| compound | symmetry | case | method | calculated VBM–CBM gap [eV] |
|---|---|---|---|---|
| orthorhombic GeTiO4 | No. 65 | using the GeSiO4 cell parameters | GW (G₀W₀@PBEsol) | 3.3 |